Q: What does HSE12s give for orthorhombic SrCuO2 (under +2.4% shear between [010] and [001])?
A: The mean density of states in a window of roughly ±0.2 eV centred on E_F is 0.131 states/eV per atom, the energy relative to the unstrained structure is 2.113 meV/atom and the tangential stress is 1.996 GPa.

Q: What does DFT-PBEsol give for AgCuMn2O4 [P-6m2, hexagonal] (remark: not the ground state)?
A: The mass density is 6.162 g cm⁻³, the ⟨d_NN⟩ is 1.943 Å, the lattice parameter along the a axis is 3.021 Å, the lattice parameter c is 11.77 Å and the mean Mn-site bond distance (CN = 6) is 2.005 Å.

Task: estimate the DFT-HSE06 result for GdAuZn2Ga [I-4m2, tetragonal].
Answer: calculated band gap E_g 0.0 eV

Task: estimate the SevenNet-0 (machine-learned potential) result for Bi2S3 [R-3c] (+1.6% uniaxial strain along [0001]) (remark: without LO-TO splitting).
Answer: top zone-centre optical mode 293 1/cm

Q: What does DFT-HSE06 give for MnCo2Sn [Fm-3m] (+3% uniaxial strain along [110]) (remark: doubtful)?
A: The energy relative to the unstrained structure is 7.081 meV/atom and the uniaxial stress (+ tensile, − compressive) is 4.160 GPa.

Task: estimate the r²SCAN+rVV10 result for WPt2S6 [C2/m, monoclinic].
Answer: mean W-site bond distance (CN = 6) 2.426 Å

Q: What does Tersoff (force field) give for alpha-quartz SiO2 (+0.5% strain applied along the [0001] axis)?
A: The energy relative to the unstrained structure is 0.075 meV/atom and the uniaxial stress (+ tensile, − compressive) is 0.316 GPa.

Task: estimate the GW (G0W0 from HSE06) result for LiGeP [P3m1, trigonal].
Answer: calculated band gap E_g 1.1 eV

Q: What does rigid-ion Morse (force field) give for inverse spinel Mg2TiO4 [Imma]?
A: The atomic volume is 11 Å³ per atom.

Task: estimate the MACE-MPA-0 (machine-learned potential) result for Cs2WO4 [I-42m, tetragonal].
Answer: C44 2.35 GPa, Hill-averaged Poisson ratio 0.393, v_L (polycrystal) 2.003 km s⁻¹, isotropic aggregate V_S 0.841 km s⁻¹ and Debye temperature Θ_D from the average sound velocity 87.71 K

Q: What does DFT (LDA) give for MgScSi2 [P4/mmm, tetragonal] (in the MgScGe2 lattice)?
A: The mean density of states in a window of roughly ±0.2 eV centred on E_F is 0.495 states/eV per atom.

Q: What does DFT-PBEsol give for In4P2AsSb [P3m1, trigonal] (-1% (0001) biaxial strain) (remark: without LO-TO splitting)?
A: The top zone-centre optical mode is 314 1/cm.

Q: What does optB88-vdW give for HfTeH2 [R-3m, rhombohedral] (remark: doubtful: the gap is so narrow that the bands may be inverted)?
A: The electron effective mass is 0.44 m_e.

Q: What does HSEsol give for HfTiCu4In2 [P4/mmm, tetragonal]?
A: The lowest optical phonon frequency at Γ (imaginary shown as negative) is 66.42 1/cm.

Task: estimate the MACE-MPA-0 (machine-learned potential) result for W2CuRuIr2Rh2 [C222, orthorhombic].
Answer: isotropic aggregate V_S 3.124 km s⁻¹ and Debye temperature Θ_D from the average sound velocity 426.6 K

Task: estimate the DFT-HSE06 result for W3Si4 [I4/mmm, tetragonal].
Answer: mean density of states in a window of roughly ±0.2 eV centred on E_F 0.161 states/eV per atom, polycrystalline shear modulus in the Voigt-Reuss-Hill approximation 198.6 GPa, E_VRH 472.9 GPa, C11 427.2 GPa, C12 167.8 GPa and C13 145.4 GPa